DFT results

At the EAM (force field) level, NiCu6 [R-3] shows a lowest zone-center optical phonon frequency (negative if imaginary) of 139.7 cm-1.